Calculated properties

We ran WC on MgZnSe2 (space group Cmmm) and found that its formation energy per atom is -0.88 eV per atom. We ran HSE06 on Na2Li2ZrS3O (space group Cm) and found that its formation energy per atom is -1.74 eV per atom. We ran r²SCAN+D3(BJ) on Ba3SrCa2Pd3Ag3 (space group C2) and found that its formation energy per atom is -0.40 eV per atom. We ran PBEsol on Al5PSb3As (space group Cm) and found that its formation energy per atom is -0.23 eV per atom. When Ta2Se (space group P4/nmm) is calculated with r²SCAN+D3(BJ), the formation energy per atom is -0.53 eV per atom. We ran SevenNet-l3i5 (machine-learned potential) on ScAl2Si2 (space group P-3m1) and found that its formation energy per atom is -0.32 eV per atom. When RbCaCl3 (space group P4/mbm) is calculated with PET-OMat-S (machine-learned potential), the formation energy per atom is -2.42 eV per atom. When RbGeF2Cl (space group P2_1/m) is calculated with r²SCAN-L (remark: doubtful: it includes the strain energy of another functional's geometry), the formation energy per atom is -2.16 eV per atom. We ran LDA on a two-dimensional structure of Mo4ReS9Te (space group Cm) (1 layer thick) (remark: doubtful: it includes the strain energy of another functional's geometry) and found that its formation energy per atom is -0.88 eV per atom. When Y3AuZn2 (space group P4/mmm) is calculated with PBEsol, the formation energy per atom is -0.53 eV per atom. When Ce2CoIr3B4C2 (space group C222) is calculated with MACE-MPA-0 (machine-learned potential), the formation energy per atom is -0.61 eV per atom. When Na3Ag2AuC6 (space group C2/m) is calculated with PBEsol, the formation energy per atom is 0.42 eV per atom. We ran PBEsol on PdNiAu6 (space group I4/mmm) and found that its formation energy per atom is 0.00 eV per atom. When Ta7Rh6 (space group R-3m) is calculated with PET-MAD-S 1.6 (machine-learned potential), the formation energy per atom is -0.47 eV per atom. We ran rev-vdW-DF2 on In5GaSe6 (space group Cm) and found that its formation energy per atom is -0.49 eV per atom. When Sc3PdGa5 (space group P-62m) is calculated with LDA (remark: doubtful: it includes the strain energy of another functional's geometry), the formation energy per atom is -0.79 eV per atom. When Mg5Se4Te (space group I4/m) is calculated with PET-OMAD-S (machine-learned potential), the formation energy per atom is -1.16 eV per atom. We ran HSE06 on Ga3AlAs2Sb2 (space group Amm2) and found that its formation energy per atom is -0.35 eV per atom. We ran r²SCAN on PuRu (space group Pm-3m) (remark: doubtful) and found that its formation energy per atom is -0.29 eV per atom. We ran PBEsol on LiFeSn2O6 (space group R3) and found that its formation energy per atom is -1.67 eV per atom. We ran LDA on Co2Hf3Si4 (space group C2/m) (remark: doubtful: it includes the strain energy of another functional's geometry) and found that its formation energy per atom is -0.85 eV per atom. We ran WC on CrCuAl (space group P4/nmm) (remark: doubtful: it includes the strain energy of another functional's geometry) and found that its formation energy per atom is -0.17 eV per atom. When Co2Ni7 (space group P-31m) is calculated with r²SCAN, the formation energy per atom is -0.01 eV per atom. When ZrTa7C4 (space group P3m1) is calculated with r²SCAN+SOC (remark: doubtful: it includes the strain energy of another functional's geometry), the formation energy per atom is -0.73 eV per atom. We ran PBEsol on Ti7Nb3 (space group C2/m) and found that its formation energy per atom is 0.05 eV per atom. When In2Al2Ga2Te5Se (space group Cm) is calculated with rev-vdW-DF2, the formation energy per atom is -0.36 eV per atom. When Li3AgCu2P2S8 (space group C2) is calculated with HSE06, the formation energy per atom is -0.69 eV per atom. We ran PET-OMAD-S (machine-learned potential) on Hf2Mo3Ge4 (space group P2_1/c) and found that its formation energy per atom is -0.48 eV per atom. When MnFeAl (space group P4/nmm) is calculated with PET-OMat-S (machine-learned potential), the formation energy per atom is -0.25 eV per atom. When Hf5In3 (space group P4/mmm) is calculated with r²SCAN+D3(BJ) (remark: doubtful: it includes the strain energy of another functional's geometry), the formation energy per atom is -0.24 eV per atom. When CsCoF3 (space group P6_3/mmc) is calculated with LDA (remark: doubtful: it includes the strain energy of another functional's geometry), the formation energy per atom is -2.29 eV per atom. When Y4Cu4O4Se3S (space group I4mm) is calculated with r²SCAN+rVV10 (remark: doubtful: it includes the strain energy of another functional's geometry), the formation energy per atom is -2.25 eV per atom.